According to scalar-relativistic r2SCAN, the Si + Se system (two neutral atoms in free space) (lowest electronic state found, positive if the Se end is positive) has a dipole moment (0.2 Å apart) of -0.23 D, a dipole moment (0.25 Å apart) of -0.25 D, a dipole moment (0.3 Å apart) of -1.11 D, a dipole moment (0.35 Å apart) of -0.84 D, a dipole moment (0.4 Å apart) of -1.15 D and a dipole moment (0.45 Å apart) of -1.06 D.
According to ωB97X-D3(BJ), gaseous Hf(SiClF2)Cl3 has a dipole moment of 0.46 D.